Formula; Symmetry; Case; Theory; Remark; Result
loss of one H atom from adsorbed AlH₂(CH₃) to the surface, forming AlH(CH₃)* and H*, on Al-terminated Al₃Ta(110); -; -; RPBE//rev-vdW-DF2; the top lies below the separated reactants or products; "ETS − EIS, with the adsorbed reactant as initial state 0.64 eV; apparent activation barrier, referenced to the gas-phase reactant -1.06 eV"
gas-phase dissociative electron attachment e⁻ + WO(NMe2) → W(NMe2)⁻ + O; -; -; CCSD(T)//ωB97X-D3(BJ); not checked against measurements; thermochemical threshold at 0 K 6.87 eV
α-Al2O3; R-3c; W on Al's site, charge +3, no free-carrier scattering, 1e20 defects/cm³, averaged over directions; PBEsol (partly with r2SCAN force constants) + T-matrix and Boltzmann transport; "the same calculation in r2SCAN missed its lab check on dopants that give free carriers; the defect's scattering is probably a little low"; "κL at 200 K 31.8 W m-1 K-1; κL at 400 K 17.3 W m-1 K-1; κL at 600 K 12.4 W m-1 K-1"
amorphous WO₃ surface bearing 4.1 OH groups per square nanometer, a model of the native oxide on W metal; -; "bis(ethylcyclopentadienyl)ruthenium adsorbed on a full inhibitor layer of butylphosphonic acid (bound by BuPO3H2 + OH* → PC4H10O3* + H2O; 1.4 per nm²), less one molecule per cell,, 1.46 nm² of surface per supercell"; transition-state theory on optB88-vdW//r2SCAN+rVV10; "not checked against measurements; one patch of a glass that a learned potential made; with estimated vibrations"; "Arrhenius activation energy Ea,des for desorption of the intact molecule, T = 250 °C 1.53 eV; base-10 logarithm of the rate constant for desorption of the intact molecule in s⁻¹ at 150 °C 0.0; base-10 logarithm of the rate constant for desorption of the intact molecule in s⁻¹ at 250 °C 3.5; base-10 logarithm of the rate constant for desorption of the intact molecule in s⁻¹ at 350 °C 5.8"
tetragonal (P4mm) PbTiO₃(001) sandwiched between short-circuited V(001) electrodes; -; 16 cation planes thick, ending in TiO2 below and PbO above, bcc V strained to fit the film, abrupt single-domain model, polarized away from the top interface; PBEsol with a finer k-mesh on r2SCAN+rVV10 geometries; "the same calculation in HSE06 missed its lab check; the electrode is strained by up to 7.9%; sensitive to the k-mesh; carriers spilled into the film in r2SCAN+rVV10, so barriers and fields reflect a pinned band edge, not the interface"; "n-type Schottky barrier with polarisation pointing away from the interface 0.10 eV; φBn at the interface where P points from the film into the electrode -0.36 eV; Schottky barrier for holes ΦBp (P away from the contact) 1.57 eV; hole SBH at the interface on the head side of the polarization vector 2.02 eV"
In-Ga-Zn oxide (amorphous, 1:2:1 metal atomic ratio); -; "O atom (neighbours Zn at 1.87 Å (which has 3 O), Ga at 1.88 Å (5 O), Zn at 2.09 Å (4 O), In at 2.36 Å (6 O); 2.41 Å from the defect) at an O vacancy (charge +2; the missing O was bonded to 1 Ga and 3 Zn; nearest metals Zn at 2.2 Å, Zn at 2.4 Å, Ga at 2.7 Å, Zn at 2.9 Å and In at 3.5 Å)"; HSE06 on r2SCAN geometries; "such values missed their lab check; a learned potential made the glass; the sign means little, as η is near 1"; "¹⁷O quadrupolar coupling constant C_Q -3.34 MHz; EFG asymmetry parameter η 0.80"
gaseous Te(OH)2⁻; -; doublet, anion of: dihydroxotellurium; ωB97X-D3(BJ); -; "distance between the central Te atom and a coordinating O atom 2.154 Å; θ_O-Te-O 165 °"
atomic hydrogen bound to Rh(211) in the presence of 2.2 preadsorbed Cp ligands per nm²; -; slab area 1.78 × 10⁻¹⁴ cm² per cell; rev-vdW-DF2; "this method missed its lab check on clean surfaces; the clean surface's cell may differ in width"; shift in adsorption energy vs. the clean surface (positive if weaker) 0.07 eV